Computed values

| compound | space group | method | result |
|---|---|---|---|
| Y4RhAg3 | P4/mmm | r²SCAN | average partial charge on yttrium by Bader partitioning 1.60 e; average partial charge on rhodium by Bader partitioning -1.87 e; average partial charge on silver by Bader partitioning -1.51 e |
| TaRh3Zn2 | Cmmm | r²SCAN | average partial charge on tantalum by Bader partitioning 1.56 e; average partial charge on rhodium by Bader partitioning -0.78 e; average partial charge on zinc by Bader partitioning 0.39 e |
| SrPd4Al8 | I4/mmm | r²SCAN | average partial charge on strontium by Bader partitioning 1.27 e; average partial charge on palladium by Bader partitioning -2.18 e; average partial charge on aluminum by Bader partitioning 0.93 e |
| La3Al4Ge6 | P-3m1 | r²SCAN | average partial charge on lanthanum by Bader partitioning 1.46 e; average partial charge on aluminum by Bader partitioning 1.64 e; average partial charge on germanium by Bader partitioning -1.83 e |
| K2Cd2Si2O7 | P-31m | r²SCAN | average partial charge on potassium by Bader partitioning 0.85 e; average partial charge on cadmium by Bader partitioning 1.36 e; average partial charge on silicon by Bader partitioning 3.30 e; average partial charge on oxygen by Bader partitioning -1.57 e |
| chromium tetraphosphide (CrP4) | Cc | r²SCAN | average partial charge on chromium by Bader partitioning 0.97 e; average partial charge on phosphorus by Bader partitioning -0.24 e |
| Cs3Cd2PuBr9 | P-3m1 | r²SCAN+U | average partial charge on cesium by Bader partitioning 0.88 e; average partial charge on cadmium by Bader partitioning 0.99 e; average partial charge on plutonium by Bader partitioning 1.71 e; average partial charge on bromine by Bader partitioning -0.71 e |
| Mg2ZrCo9 | R-3m | r²SCAN | average partial charge on magnesium by Bader partitioning 1.58 e; average partial charge on zirconium by Bader partitioning 1.63 e; average partial charge on cobalt by Bader partitioning -0.53 e |
| nitryl hexafluoroarsenate ((NO2)AsF6) | C2/m | r²SCAN+rVV10 | average partial charge on arsenic by Bader partitioning 3.27 e; average partial charge on nitrogen by Bader partitioning 1.05 e; average partial charge on oxygen by Bader partitioning -0.07 e; average partial charge on fluorine by Bader partitioning -0.70 e |
| Nb7W | I4/mmm | r²SCAN | average partial charge on niobium by Bader partitioning 0.15 e; average partial charge on tungsten by Bader partitioning -1.03 e |
| Hf2Co7 | Fmmm | r²SCAN | average partial charge on hafnium by Bader partitioning 1.59 e; average partial charge on cobalt by Bader partitioning -0.45 e |
| Mg3NiPd2Ga3 | P-62m | r²SCAN | average partial charge on magnesium by Bader partitioning 1.59 e; average partial charge on nickel by Bader partitioning -0.92 e; average partial charge on palladium by Bader partitioning -1.61 e; average partial charge on gallium by Bader partitioning -0.21 e |